Calculated properties

According to LAK + Landauer transport, C at the symmetric Σ11 (113)[1-10] tilt GB in face-centered cubic Cu (interstitial, 4.72 solute atoms per nm²) (remark: the same calculation in r2SCAN missed its lab check on pure metals' clean boundaries) has an impurity-induced excess boundary resistance (resistance × area) of 0.485 fΩ m², an AR of 0.552 fΩ m², a mean electron reflection probability of 38.4 % and a G/A (Landauer) of 0.6962 ×10¹⁵ S/m².
According to r2SCAN + Landauer transport, P-decorated Σ3 (111)[1-10] STGB of BCC Mo (interstitial, 1.45 solute atoms per nm²) (remark: this method missed its lab check on pure metals' clean boundaries; may not be converged) has an impurity-induced excess boundary resistance (resistance × area) of 0.041 fΩ m², an AR of 0.828 fΩ m², a mean electron reflection probability of 50.1 % and a G/A (Landauer) of 0.6047 ×10¹⁵ S/m².
At the r2SCAN + Landauer transport level, interstitially dissolved oxygen at the asymmetric 86° boundary between (8 -9 1 5) and (4 -3 -1 -15) facing planes in hcp ruthenium (site ranked 27 of 143 from the most stable by a learned potential, 0.97 solute atoms per nm²) (remark: this method missed its lab check on pure metals' clean boundaries) shows an impurity-induced excess boundary resistance (resistance × area) of 0.006 fΩ m², an AR of 0.820 fΩ m², an average probability that an electron coming from the (8 -9 1 5) grain is reflected of 54.4 %, an average probability that an electron coming from the (4 -3 -1 -15) grain is reflected of 60.3 % and a G/A (Landauer) of 0.6994 ×10¹⁵ S/m².